Computed values

| Crystal | Symmetry | Case | Functional | Remark | Result | expt. |
|---|---|---|---|---|---|---|
| W3GeSi5 | Fmm2 | indium substitutional on silicon (next to 1 Ge, 4 Si and 5 W), In doping level: 20% | r²SCAN+SOC | - | density of states within about 0.4 eV of the Fermi energy 0.272 states/eV per atom | - |
| ferroelectric lithium niobate | R3c | - | GGA-PBEsol | doubtful: it includes the strain energy of another functional's geometry | formation energy from the elements -2.63 eV per atom | formation enthalpy = -1338 kJ/mol, or -2.774 eV/atom |